DFT results

crystal & space group & system & theory & computed bandgap [eV] \\
\hline
O$_{3}$ScTi & R-3 & no spin & r²SCAN & 0.0 \\
HgZn(SCN)4 & I-4 & - & r²SCAN & 2.9 \\
AlH$_{6}$O$_{6}$Sc & R3 & - & DD-r2SCANH & 9.5 \\
Ag$_{2}$HgO$_{2}$ & Ibam & - & HSE06 & 1.4 \\